Computed values

Compound; Symmetry; Functional; Total oscillator strength of the first bright exciton [per nm³]; Height of the lowest singlet exciton above the lowest triplet [meV]; Best-polarised oscillator strength of the first bright exciton [per nm³]; Binding energy of the lowest singlet exciton by the Bethe-Salpeter equation [eV]; Height of the first bright exciton above the lowest singlet [meV]
SbOF₃; P4₂/mnm; the Bethe-Salpeter equation (on r2SCAN's bands); 0.21; 339.3; 0.3; 1.476; 0.000